{"formula": "LaGaSe2", "sg": "R-3m", "xc": "PET-OMat-S (machine-learned potential)", "single-crystal elastic constant C44 [GPa]": 25.08, "Poisson's ratio (Hill)": 0.241, "longitudinal sound speed in the polycrystalline material [km/s]": 3.471, "polycrystalline shear wave velocity [km/s]": 2.027, "Debye temperature ΘD from the average sound velocity [K]": 215.6}
{"formula": "CuGaSn", "sg": "P4/nmm", "xc": "PET-MAD-S 1.6 (machine-learned potential)", "single-crystal elastic constant C44 [GPa]": 21.47, "Poisson's ratio (Hill)": 0.346, "longitudinal sound speed in the polycrystalline material [km/s]": 3.817, "polycrystalline shear wave velocity [km/s]": 1.851, "Debye temperature ΘD from the average sound velocity [K]": 231.6}
{"formula": "Hg3S2Se", "sg": "P63mc", "xc": "PBEsol", "single-crystal elastic constant C44 [GPa]": 12.53, "Poisson's ratio (Hill)": 0.379, "longitudinal sound speed in the polycrystalline material [km/s]": 3.129, "polycrystalline shear wave velocity [km/s]": 1.382, "Debye temperature ΘD from the average sound velocity [K]": 155.7}
{"formula": "MgCdPt2O6", "sg": "R3", "xc": "MACE-MPA-0+D3(BJ) (machine-learned potential)", "single-crystal elastic constant C44 [GPa]": 67.50, "Poisson's ratio (Hill)": 0.355, "longitudinal sound speed in the polycrystalline material [km/s]": 5.269, "polycrystalline shear wave velocity [km/s]": 2.498, "Debye temperature ΘD from the average sound velocity [K]": 372.2}